Computed values

According to r²SCAN, an O atom (bonded to 1 In and 2 Ga; 2.70 Å from the defect) at interstitial H (charge -1; as H on metal; nearest metals Ga at 1.7 Å, Ga at 1.8 Å, Ga at 2.5 Å, In at 2.8 Å and Ga at 3.2 Å) in a-InGaZnO₄ obtained at a quenching rate of 270 K ps⁻¹ (remark: such values missed their lab check; a learned potential made the glass; usually not the lowest form at this charge; includes a lasting rearrangement of the glass) has a ¹⁷O QCC (C_Q) of 5.30 MHz and an EFG asymmetry parameter η of 0.34.